- Si8BC8P (space group P3m1): DFT-HSE06 smallest eigenvalue of the HSE06 hole effective mass tensor 0.46 m0, assured DOS mass m$_{d}$* for holes from HSE06 1.04 m0
- HgVO$_{3}$ (space group #2), carriers: holes: DFT-HSE06 smallest eigenvalue of the HSE06 hole effective mass tensor 0.41 m0, largest eigenvalue of the HSE06 hole effective mass tensor 5.22 m0, assured DOS mass m$_{d}$* for holes from HSE06 1.44 m0, N$_{v}$*K* for holes (HSE06) 1.9, assured p-type complexity factor at the HSE06 level 1.9, minimum same-k energy spacing between the topmost valence band and the next near the valence band maximum in HSE06 1.18 eV
- C$_{22}$H$_{3}$ (space group #2), carriers: holes: DFT-HSE06 smallest eigenvalue of the HSE06 hole effective mass tensor 0.07 m0, largest eigenvalue of the HSE06 hole effective mass tensor 3.21 m0, hole density-of-states effective mass (HSE06) 0.79 m0, assured DOS mass m$_{d}$* for holes from HSE06 0.54 m0, N$_{v}$*K* for holes (HSE06) 9.5, assured p-type complexity factor at the HSE06 level 5.2
- LiRhO$_{2}$ (space group #141), carriers: holes: DFT-HSE06 smallest eigenvalue of the HSE06 hole effective mass tensor 1.41 m0, assured DOS mass m$_{d}$* for holes from HSE06 4.50 m0, N$_{v}$*K* for holes (HSE06) 3.9, assured p-type complexity factor at the HSE06 level 3.7, minimum same-k energy spacing between the topmost valence band and the next near the valence band maximum in HSE06 0.00 eV
- Hg$_{3}$V$_{2}$O$_{6}$ (space group #2), carriers: holes: DFT-HSE06 smallest eigenvalue of the HSE06 hole effective mass tensor 0.31 m0, largest eigenvalue of the HSE06 hole effective mass tensor 41.02 m0, assured DOS mass m$_{d}$* for holes from HSE06 3.06 m0, N$_{v}$*K* for holes (HSE06) 7.7, assured p-type complexity factor at the HSE06 level 7.7, minimum same-k energy spacing between the topmost valence band and the next near the valence band maximum in HSE06 1.63 eV
- delafossite AgScO2 (space group R-3m), carriers: holes: DFT-HSE06 smallest eigenvalue of the HSE06 hole effective mass tensor 0.82 m0, largest eigenvalue of the HSE06 hole effective mass tensor 1.38 m0, assured DOS mass m$_{d}$* for holes from HSE06 3.56 m0, N$_{v}$*K* for holes (HSE06) 9.7, assured p-type complexity factor at the HSE06 level 9.1, minimum same-k energy spacing between the topmost valence band and the next near the valence band maximum in HSE06 1.25 eV
- Zr4TeS11 (space group Pm), carriers: holes: DFT-HSE06 smallest eigenvalue of the HSE06 hole effective mass tensor 0.13 m0, assured DOS mass m$_{d}$* for holes from HSE06 1.69 m0, N$_{v}$*K* for holes (HSE06) 10.0, assured p-type complexity factor at the HSE06 level 10.0, minimum same-k energy spacing between the topmost valence band and the next near the valence band maximum in HSE06 0.81 eV
- Ac$_{2}$Ge$_{2}$O$_{7}$ (space group #227), carriers: holes: DFT-HSE06 smallest eigenvalue of the HSE06 hole effective mass tensor 0.99 m0, largest eigenvalue of the HSE06 hole effective mass tensor 0.99 m0, hole density-of-states effective mass (HSE06) 0.85 m0, assured DOS mass m$_{d}$* for holes from HSE06 0.85 m0, N$_{v}$*K* for holes (HSE06) 0.8, assured p-type complexity factor at the HSE06 level 0.8
- Ga$_{2}$GeTe (space group #122), carriers: holes: DFT-HSE06 smallest eigenvalue of the HSE06 hole effective mass tensor 0.28 m0, largest eigenvalue of the HSE06 hole effective mass tensor 0.37 m0, assured DOS mass m$_{d}$* for holes from HSE06 0.28 m0, N$_{v}$*K* for holes (HSE06) 0.9, assured p-type complexity factor at the HSE06 level 0.9, minimum same-k energy spacing between the topmost valence band and the next near the valence band maximum in HSE06 0.07 eV
- Ac$_{2}$Sn$_{2}$O$_{7}$ (space group #227), carriers: holes: DFT-HSE06 smallest eigenvalue of the HSE06 hole effective mass tensor 1.28 m0, largest eigenvalue of the HSE06 hole effective mass tensor 1.28 m0, assured DOS mass m$_{d}$* for holes from HSE06 1.11 m0, N$_{v}$*K* for holes (HSE06) 0.8, assured p-type complexity factor at the HSE06 level 0.8, minimum same-k energy spacing between the topmost valence band and the next near the valence band maximum in HSE06 0.06 eV
- GeSe (space group R-3m), carriers: holes: DFT-HSE06 smallest eigenvalue of the HSE06 hole effective mass tensor 0.34 m0, largest eigenvalue of the HSE06 hole effective mass tensor 0.63 m0, hole density-of-states effective mass (HSE06) 0.98 m0, assured DOS mass m$_{d}$* for holes from HSE06 0.98 m0, N$_{v}$*K* for holes (HSE06) 2.8, assured p-type complexity factor at the HSE06 level 2.8
- CdIn2GeN4 (space group I-42m), carriers: holes: DFT-HSE06 smallest eigenvalue of the HSE06 hole effective mass tensor 0.52 m0, largest eigenvalue of the HSE06 hole effective mass tensor 1.14 m0, hole density-of-states effective mass (HSE06) 1.13 m0, assured DOS mass m$_{d}$* for holes from HSE06 1.09 m0, N$_{v}$*K* for holes (HSE06) 1.6, assured p-type complexity factor at the HSE06 level 1.6